Calculated properties

| Formula | Symmetry | Method | E_form [eV atom⁻¹] |
|---|---|---|---|
| trigonal KGe2H | P3m1 | DFT-r2SCAN | -0.17 |
| trigonal Mg2BiI | P-3m1 | r2SCAN+rVV10 | -0.60 |
| monoclinic CaGeTe2 | Pm | r2SCAN+rVV10 | -0.95 |
| tetragonal AlCrTe2 | I-42d | r2SCAN+rVV10 | -0.29 |
| monoclinic CdZn2PBr3 | Pm | r2SCAN+rVV10 | -0.74 |
| tetragonal LaPdSi3 | I4mm | r2SCAN+rVV10 | -0.74 |
| trigonal CaGaTeBr3 | P3m1 | r2SCAN+D3 | -1.48 |
| Rb2(N3)I | I4/mmm | r2SCAN+rVV10 | -0.74 |